Calculated properties

gaseous CoCl2(SMe2), name: dichloro(dimethyl sulfide)cobalt by ωB97M-V//ωB97X-D3(BJ) -> Co 3d character of the vertically ionized orbital 87 %, Cl 3p character of the vertically ionized orbital 11 %, rms radius of the orbital vacated by ionization without geometry relaxation 1.1 angstrom
gaseous CoOF2, name: difluorooxocobalt by ωB97M-V//ωB97X-D3(BJ) -> Co 3d character of the vertically ionized orbital 82 %, Co 4s character of the vertically ionized orbital 9 %, F 2p character of the vertically ionized orbital 6 %, rms radius of the orbital vacated by ionization without geometry relaxation 0.9 angstrom
gaseous CoF(NH2), name: amidofluorocobalt by ωB97M-V//ωB97X-D3(BJ) -> Co 3d character of the vertically ionized orbital 90 %, F 2p character of the vertically ionized orbital 9 %, rms radius of the orbital vacated by ionization without geometry relaxation 0.9 angstrom